First-principles data

| formula | space group | case | method | WF [eV] |
|---|---|---|---|---|
| TaP | I41md | (110)-oriented surface, 7.0 Å thick film | PBEsol | 4.2 |